{"compound": "KMn(SO₄)₂", "space_group": "C2/m, no. 12", "method": "HSE", "computed least direct gap [eV]": 3.04}